Calculated properties

At the DFT (r2SCAN) level, (10-10) cleavage with Mn replacing Ta atoms at the fracture plane in N1 Ta1 [P-6m2] (WC-type structure, 2.95 Mn per nm² or 1 per 4 primitive cells of the plane, charge-neutral cell, cleaved between atomic planes 1.70 Å apart into N- and Ta-terminated sides, with Mn on the relaxed Ta-terminated side) (remark: r2SCAN probably overstates the clean faces' magnetism) shows a q_Bader(Mn) of 1.16 e, a nearest Mn–N separation of 2.079 angstrom, a z(Mn) − z(topmost host atom) of -0.32 angstrom and an atomic magnetic moment of manganese of 3.23 μ_B.